Simulation summary

- ordered Mg0.25Cd0.25Zn0.5O [R3m]: SCAN direction-averaged hole mass m_h (harmonic mean) 0.678 m₀
- InPd2Hf [P4/mmm]: v2-sregTM calculated bandgap energy 0.00 eV; vs expt.: InPd2Hf (Heusler, Fm-3m): band gap 0 eV (a metal, no gap)
- AlCu3Ta [Cmcm]: HSE06 calculated bandgap energy 0.00 eV
- MgSnPbTe3 [C2]: HSE06 absorption edge at α = 10 μm⁻¹ 1.552 eV, 589 nm reflectivity 51.58 %, 589 nm refractive index 5.356, optical extinction coefficient at a wavelength of 589 nm 1.962, 193 nm refractive index 1.445, optical extinction coefficient at a wavelength of 193 nm 1.960
- SnZnCuAgSe4 [C2], chemically ordered, I-4: HSE06 lattice constant a 8.296 angstrom, lattice constant b 11.63 angstrom, unit-cell parameter c 5.865 angstrom, D_calc 5.574 g cm⁻³, mean distance to the closest neighbouring atom 2.501 angstrom
- Pd2Si [P-62m]: r2SCAN lattice constant a 6.477 angstrom, unit-cell parameter c 3.506 angstrom, D_calc 9.421 g cm⁻³, mean distance to the closest neighbouring atom 2.462 angstrom; vs expt.: a = 6.528, c = 3.437 Å (Fe2P type (C22), Si-rich limit), density 9.46 g/cm³ (hexagonal, large cell)
- AlInBP3 [Imm2]: MACE-MPA-0 (machine-learned potential) θ_D from elastic constants 378.3 K
- NbHf2ScO8 [I-4m2], constrained to the AlHf2NbO8 lattice: AM05 effective mass of electrons 1.08 m₀
- Ni4CoY2Si3 [P-4m2]: r2SCAN E_f -0.73 eV atom⁻¹
- In3GaAs2Sb2 [Amm2], +2% biaxial strain in the (010) plane: N12 mean atomic volume 30.7 Å³ per atom
- AlNaMg2Se4 [I-42m]: r2SCAN Hill shear modulus 14.01 GPa, Hill Young's modulus E_H 37.90 GPa, C11 67.52 GPa, C12 35.27 GPa, C13 39.25 GPa
- ReVSe4 [Cm]: r2SCAN+rVV10 calculated bandgap energy 0.00 eV
- Al2CuNi3 [P3m1]: PBEsol mean atomic volume 11.8 Å³ per atom
- MoPdPt [Cmmm]: EAM (force field) mean atomic volume 15.4 Å³ per atom
- FeRh2S4 [P-1]: HSE06 (remark: doubtful: the result may owe much to the strain of another method's geometry) electronic density of states near the Fermi level (within about 0.4 eV) 0.119 states/eV per atom, maximum site-projected spin moment 1.744 Bohr magnetons
- Pt2MnSe6 [C2/m], ferromagnetic: r2SCAN+rVV10 E_f -0.50 eV atom⁻¹
- Cr2LuYO8 [I-4m2], ferromagnetic (001) planes stacked antiferromagnetically: PBEsol magnetization M 0.00 μB/atom
- Nb2MoO8 [Cmm2], +1% biaxial strain in the (001) plane: WC direction-averaged hole mass m_h (harmonic mean) 2.318 m₀, strain energy 4.158 meV/atom, average in-plane stress (σ_xx + σ_yy)/2 (tensile > 0) 4.721 GPa
- C2Cl4N3As [Cmcm]: r2SCAN effective mass of electrons 1.44 m₀
- MoRaF6 [R-3m]: HSE06 maximum site-projected spin moment 1.744 Bohr magnetons
- Zr4Rh4SbAs3 [P-43m]: PBEsol effective mass of electrons 0.32 m₀
- Al5Cu4Co [C2/m]: PBEsol E_f -0.28 eV atom⁻¹
- hexagonal Ni2In [P63/mmc]: PET-OMat-S (machine-learned potential) E_f -0.02 eV atom⁻¹
- NbCsI5Cl [P1], constrained to the RbNbI5Cl lattice: GW (G0W0 from r2SCAN) calculated bandgap energy 1.62 eV